Nb$_2$Co (Fmmm) by PBEsol → calculated energy gap 0.0 eV
AgBaF3 (Pm-3m) by PET-MAD-S 1.6 (machine-learned potential) → enthalpy of formation -2.7 eV atom⁻¹
Zr2SSeTe2 (P3m1) by LDA → enthalpy of formation -1.2 eV atom⁻¹
Co$_2$GaGe (Fm$\bar{3}$m), under biaxial strain of +3% in the (001) plane by rev-vdW-DF2 → atomic volume 12 Å^3/atom
TiPdIrAu (I$\bar{4}$m2) by HSE06 → atomic volume 15 Å^3/atom
FeTe$_5$ (C2/m) by PBEsol → atomic volume 28 Å^3/atom
rubidium arsenide (Fm$\bar{3}$m) by PET-OMAD-S (machine-learned potential) → atomic volume 37 Å^3/atom
Hf$_2$NbAs (P4/mmm) by PET-OMat-S (machine-learned potential) → softest optical mode frequency at q = 0 (negative if unstable) 84.50 1/cm